| Formula | Space group | Case | Method | Remark | Solution energy (Mo-rich, Sn from bulk Sn) [eV] | Solution energy (Si-rich, Sn from bulk Sn) [eV] |
|---|---|---|---|---|---|---|
| Mo3Si | Pm-3n | Sn on Si's site, rich limits set by the pure elements or spontaneous vacancies, ignoring other compounds | PBEsol on r2SCAN geometries | not checked against measurements | 0.38 | 1.86 |